Calculated properties

Task: estimate the DFT (PBEsol) result for wurtzite AlN alloyed with Ca and Si at 16.7% and 16.7% of the cation sites, respectively ((0001) thin film under -2% biaxial strain, one quasirandom Al32Ca8Si8N48 supercell, monodomain state) (remark: not checked against measurements; functionals disagree widely).
Answer: piezoelectric modulus e33 0.81 C m⁻²

Q: What does r2SCAN+rVV10 give for O-doped wurtzite AlN with O on 6.25% of anion sites and charge-compensating vacancies on 2.08% of cation sites ((0001) film at 0% biaxial strain, Al47N45O3 cell, single domain) (remark: not checked against measurements)?
A: The piezoelectric modulus e33 is 1.47 C m⁻², the piezoelectric modulus e31 is -0.64 C m⁻², the piezoelectric modulus e15 is -0.32 C m⁻² and the piezoelectric modulus e31,f of a laterally clamped film is -1.07 C m⁻².